[r2SCAN] monoclinic Be2Ge2As3P in C2: E_f = -0.27 eV per atom
[r2SCAN] trigonal BaSn2Br6 in P-31m: E_f = -1.35 eV per atom
[r2SCAN] trigonal LaIr2O6 in P-31m: E_f = -1.67 eV per atom
[r2SCAN] tetragonal Nb5Ga3H in I4/mcm, no spin: E_f = -0.45 eV per atom
[r2SCAN] tetragonal SrIr2Si2 in I4/mmm, no spin: E_f = -0.96 eV per atom
[r²SCAN+rVV10] rhombohedral RbK2Au3P2 in R-3m: E_f = -0.56 eV per atom
[r2SCAN] monoclinic ZnNi4O5 in C2/m: E_f = -1.23 eV per atom
[r2SCAN] orthorhombic CaNiGa2 in Cmcm: E_f = -0.53 eV per atom
[r2SCAN] orthorhombic Na2ZnGe in Cmcm: E_f = -0.21 eV per atom
[rev-vdW-DF2] monoclinic InAsS3 in Cm: E_f = -0.37 eV per atom
[r²SCAN+rVV10] rhombohedral Sc3InS6 in R3: E_f = -1.81 eV per atom
[r2SCAN] ErCuIn in P-62m: E_f = -0.50 eV per atom